When the reaction of Mo(CH2CHCH2)* with O* forming Mo* and CH2CH(CH2)O* on Mo(321) is calculated with rev-vdW-DF2 (remark: the saddle is only one stage's, and another may be higher; DFT didn't follow the whole path), the stretched Mo-C bond length in the TS geometry (bond breaking) is 3.16 Å, the length of the forming C-O bond in the transition state is 1.78 Å, the modulus of the imaginary harmonic frequency of the transition structure on a rigid slab is 453 cm^-1, the net Bader charge on the adsorbate in the activated complex is -1.58 e and the zero-point vibrational energy correction to the forward reaction barrier is -0.02 eV.